First-principles data

Q: What does optB88-vdW//rev-vdW-DF2 give for H2* on CsCl-structured RuSi(110), Ru/Si-terminated, precovered with 14.4 Si nm⁻² (0.97 nm² surface supercell) (remark: the same calculation in rev-vdW-DF2 missed its lab check on clean surfaces)?
A: The chemisorption or physisorption energy (negative if bound) is -0.07 eV.

Q: What does RPBE-D3//r2SCAN+rVV10 give for ZnEt2 adsorbed on Ge(110), with one H on each top Ge atom (coverage 0.74 per nm², intact) (remark: not checked against measurements)?
A: The E_slab+ads − E_slab − E_ads,free is -0.49 eV.

Q: What does rev-vdW-DF2 give for H2 adsorbed on Al/Co-terminated CoAl(110) precovered with 6.6 H per nm² (0.91 nm² cell) (remark: this method missed its lab check on clean surfaces; a stray imaginary mode, so a lower structure may lie near; an adsorbed state may be short-lived; only a state on top of the layer, and a chemisorbed one may have been missed)?
A: The chemisorption or physisorption energy (negative if bound) is -0.05 eV.

Q: What does HSE06-D3//r2SCAN+rVV10 give for SiMe3(NMe2) adsorbed on α-quartz SiO2(10-10) with 7.6 vicinal silanols per nm² (molecular adsorption, coverage 0.76 nm⁻²) (remark: the same calculation in r2SCAN+rVV10 missed its lab check; at best metastable, as a reacted form is lower in r2SCAN+rVV10)?
A: The E_slab+ads − E_slab − E_ads,free is -0.93 eV.